First-principles data

With r2SCAN+rVV10 with HSE06 band edges, we obtain for Im-3m Na(110) on P63/mmc K3P(10-10) (remark: this method failed a lab check: a barrier's change between two metals on one substrate) an n-type barrier height of 0.448 eV and a p-type barrier height of 0.425 eV. With r2SCAN+rVV10, we obtain for In2SbP (space group I-42d) a B<sub>0</sub> of 57 GPa. With r2SCAN+rVV10, we obtain for F-43m AlSb(110) on Pm-3m SrTiO3(110), fit 2 an interfacial work of separation of 1.07 J/m2, a shortest distance across the interface of 1.74 Å and an interface dipole potential of 0.378 eV. With r2SCAN+rVV10 with HSE06 band edges, we obtain for orthorhombic Rh<sub>2</sub>O<sub>3</sub>(100) with a cubic GaP(100) overlayer an E<sub>v</sub>(GaP) - E<sub>v</sub>(Rh<sub>2</sub>O<sub>3</sub>) of 0.808 eV and an E<sub>c</sub>(GaP) - E<sub>c</sub>(Rh<sub>2</sub>O<sub>3</sub>) of 0.458 eV. With r2SCAN+rVV10, we obtain for cubic RbCl(100) on hexagonal AlN(11-20) an interfacial work of separation of 0.376 J/m2, a shortest distance across the interface of 2.38 Å and an interface dipole potential of -1.65 eV. With r2SCAN+rVV10, we obtain for cubic Na(110) on cubic PrCd(100) an interfacial work of separation of 1.08 J/m2, a shortest distance across the interface of 3.01 Å and a work function difference (Na minus PrCd) of -1.02 eV. Calculations on tetragonal CuAlSe<sub>2</sub>(103) with a monoclinic AlGa<sub>3</sub>N<sub>4</sub>(010) [wurtzite (11-20)] overlayer with r2SCAN+rVV10 with HSE06 band edges yield an E<sub>v</sub>(AlGa<sub>3</sub>N<sub>4</sub>) - E<sub>v</sub>(CuAlSe<sub>2</sub>) of -1.48 eV and an E<sub>c</sub>(AlGa<sub>3</sub>N<sub>4</sub>) - E<sub>c</sub>(CuAlSe<sub>2</sub>) of -0.0583 eV. With r2SCAN+rVV10 with HSE06 band edges, we obtain for a PtSSe/Mo<sub>x</sub>W<sub>1−x</sub>S<sub>2</sub> (x = 0.5) van der Waals heterostructure an E<sub>c</sub>(PtSSe) - E<sub>c</sub>(Mo<sub>0.5</sub>W<sub>0.5</sub>S<sub>2</sub>) of 0.0789 eV. Calculations on PdMoZr<sub>2</sub> (space group P4/mmm) with r2SCAN yield a B<sub>0</sub> of 151 GPa. Calculations on orthorhombic InS(100) on TiO<sub>2</sub>(101) [I4<sub>1</sub>/amd] with r2SCAN+rVV10 yield an interfacial work of separation of 0.293 J/m2, a shortest distance across the interface of 2.74 Å and an interface dipole potential of -0.704 eV. With r2SCAN+rVV10, we obtain for orthorhombic CuSe<sub>2</sub>(101) on orthorhombic ZnCl<sub>2</sub>(010) a shortest distance across the interface of 2.47 Å and an interface dipole potential of -1.00 eV. With r2SCAN+rVV10, we obtain for the corundum-type Al<sub>2</sub>O<sub>3</sub>(11−20)/Au(111) interface (remark: this method failed a lab check: a work of adhesion's change between two substrates) an interfacial work of separation of 0.670 J/m2, a work of adhesion (capped at twice the metal surface energy) of 0.669 J/m2 and a Young contact angle θ<sub>Y</sub> of 117 °. As measured, Au on Al2O3 has a work of adhesion of 0.53 J/m² (polycrystal, sintered at 1000 C in air). With r2SCAN+rVV10 with HSE06 band edges, we obtain for cubic Gd<sub>2</sub>Sn<sub>2</sub>O<sub>7</sub>(110) with a monoclinic SrSiO<sub>3</sub>(100) overlayer, coincidence cell 2 (remark: 4f levels left out) an E<sub>v</sub>(SrSiO<sub>3</sub>) - E<sub>v</sub>(Gd<sub>2</sub>Sn<sub>2</sub>O<sub>7</sub>) of 0.0744 eV and an E<sub>c</sub>(SrSiO<sub>3</sub>) - E<sub>c</sub>(Gd<sub>2</sub>Sn<sub>2</sub>O<sub>7</sub>) of 1.98 eV. Calculations on AgZr<sub>4</sub> (space group I4/mmm) with r2SCAN yield a V/N of 21.9 Å^3/atom. Calculations on Pnma Ca2Si(100) on I4/mmm Ba2SnO4(001) with r2SCAN+rVV10 yield an interfacial work of separation of 1.12 J/m2, a shortest distance across the interface of 2.18 Å and an interface dipole potential of 1.73 eV. Calculations on La<sub>3</sub>Sb<sub>5</sub>O<sub>12</sub> (space group I-43m) with r2SCAN yield a B<sub>0</sub> of 58 GPa.